Simulation summary

Al₉Ni₂Sr (#191)
functional: r²SCAN
plasma energy: 4.21 eV
rms band velocity at the Fermi level: 6.42 ×10⁵ m/s
interconnect figure of merit ρλ: 19.1 ×10⁻¹⁶ Ω m²
min. plasma freq.: 3.91 eV
largest intraband plasma frequency: 4.76 eV
resistivity × MFP along the best axis: 15.9 ×10⁻¹⁶ Ω m²

Ba4SnSbO (Cmcm)
functional: r2SCAN+rVV10
plasma energy: 1.60 eV
rms band velocity at the Fermi level: 2.87 ×10⁵ m/s
interconnect figure of merit ρλ: 60.6 ×10⁻¹⁶ Ω m²
min. plasma freq.: 0.81 eV
largest intraband plasma frequency: 1.90 eV
resistivity × MFP along the best axis: 44.8 ×10⁻¹⁶ Ω m²